Computed values

monoclinic B3 V1 (C2/m), isolated Sc impurity
functional: r2SCAN
V-site substitutional solution enthalpy of Sc: -0.37 eV
ΔH_sol(Sc on V site) at saturation: 2.61 eV
change in supercell volume on replacing one vanadium atom with scandium: 6.6 Å³